- SrAu3 in No. 47: r2SCAN unscreened free-carrier plasma energy ħω_p 5.40 eV, lowest principal unscreened plasma frequency 3.66 eV, lowest-energy plasmon 8.22 eV, negative of the ratio of the real to the imaginary part of the permittivity at 633 nm 0.48, solar absorptivity of the opaque material 46 %, luminous transmittance T_lum for a 10 nm thin film 38 %
- SrPdCu2Si in No. 44: r2SCAN unscreened free-carrier plasma energy ħω_p 4.63 eV, lowest principal unscreened plasma frequency 3.91 eV, lowest-energy plasmon 12.63 eV, negative of the ratio of the real to the imaginary part of the permittivity at 633 nm 0.39, solar absorptivity of the opaque material 40 %, luminous transmittance T_lum for a 10 nm thin film 32 %
- LaScPt2Zn2 in No. 164: r2SCAN unscreened free-carrier plasma energy ħω_p 4.36 eV, lowest principal unscreened plasma frequency 3.97 eV, lowest-energy plasmon 12.05 eV, negative of the ratio of the real to the imaginary part of the permittivity at 633 nm 0.49, solar absorptivity of the opaque material 39 %, luminous transmittance T_lum for a 10 nm thin film 40 %
- IrZnIn4 in No. 140: r2SCAN unscreened free-carrier plasma energy ħω_p 4.20 eV, lowest principal unscreened plasma frequency 4.02 eV, lowest-energy plasmon 12.97 eV, solar absorptivity of the opaque material 40 %, luminous transmittance T_lum for a 10 nm thin film 22 %, spectral width of the indefinite-permittivity range 0.00 eV